First-principles data

Within transition-state theory on ωB97M-V//r²SCAN+rVV10, isopropoxodimethylaluminium adsorbed on a full inhibitor layer of bis(dimethylamino)dimethylsilane (bound by SiMe2(NMe2)2 + H* → SiC4H12N* + C2H7N; 2.1 per nm²), less one molecule per cell, on amorphous SiO2 with 4.1 OH/nm² (1.45 nm² cell) (remark: not checked against measurements; one patch of a glass that a learned potential made; the reference layer relaxed to a lower form; the slab has a lower form; with estimated vibrations) is found to have an Arrhenius desorption activation energy of the intact molecule at 250 °C of 1.52 eV, a log10 of the molecular desorption rate constant in s⁻¹ at 150 °C of 1.0, a log10 of the molecular desorption rate constant in s⁻¹ at 250 °C of 4.5 and a log10 of the molecular desorption rate constant in s⁻¹ at 350 °C of 6.8.

Within transition-state theory on r²SCAN+rVV10, H2O adsorbed on a full inhibitor layer of acetic acid (bound by AcOH + OH* → C2H3O2* + H2O; 5.4 per nm²) on amorphous Al2O3 with 7.2 OH/nm² (1.11 nm² cell) (remark: this method missed its lab check on layers' densities and losses; one patch of a glass that a learned potential made; the slab has a lower form) is found to have an Arrhenius desorption activation energy of the intact molecule at 250 °C of 0.97 eV, a log10(A_des / s⁻¹) for molecular desorption at 250 °C of 17.4, a log10 of the molecular desorption rate constant in s⁻¹ at 150 °C of 5.8, a log10 of the molecular desorption rate constant in s⁻¹ at 250 °C of 8.0, a log10 of the molecular desorption rate constant in s⁻¹ at 350 °C of 9.5 and a log10 of the molecular desorption rate constant in s⁻¹ at 450 °C of 10.6.

MoOF4 adsorbed on β-Si3N4(0001) with 6.0 OH/nm² and 6.0 NH/nm² (1.50 nm² cell) was studied in transition-state theory on rev-vdW-DF2//r²SCAN+rVV10 (remark: not checked against measurements; includes a surface proton's move; the slab has a lower form), where its Arrhenius desorption activation energy of the intact molecule at 250 °C equals 0.84 eV, its log10 of the molecular desorption rate constant in s⁻¹ at 150 °C equals 7.1, its log10 of the molecular desorption rate constant in s⁻¹ at 250 °C equals 9.1, its log10 of the molecular desorption rate constant in s⁻¹ at 350 °C equals 10.4 and its log10 of the molecular desorption rate constant in s⁻¹ at 450 °C equals 11.3.

CF3COOH adsorbed on amorphous HfO2 with 6.7 OH/nm² (1.19 nm² cell) was studied in transition-state theory on optB88-vdW//r²SCAN+rVV10 (remark: not checked against measurements; one patch of a glass that a learned potential made), where its Arrhenius desorption activation energy of the intact molecule at 250 °C equals 1.12 eV, its log10 of the molecular desorption rate constant in s⁻¹ at 150 °C equals 4.8, its log10 of the molecular desorption rate constant in s⁻¹ at 250 °C equals 7.4, its log10 of the molecular desorption rate constant in s⁻¹ at 350 °C equals 9.1 and its log10 of the molecular desorption rate constant in s⁻¹ at 450 °C equals 10.3.

Within transition-state theory on optB88-vdW//r²SCAN+rVV10, HfI4 adsorbed on a full inhibitor layer of 3-hexyne (bound by hexyne → C6H9* + ½ H2; 3.4 per nm²), less one molecule per cell, on clean (110) facet of W (1.48 nm² cell) (remark: not checked against measurements; with estimated vibrations) is found to have an Arrhenius desorption activation energy of the intact molecule at 250 °C of 0.89 eV, a log10 of the molecular desorption rate constant in s⁻¹ at 150 °C of 8.2, a log10 of the molecular desorption rate constant in s⁻¹ at 250 °C of 10.2 and a log10 of the molecular desorption rate constant in s⁻¹ at 350 °C of 11.6.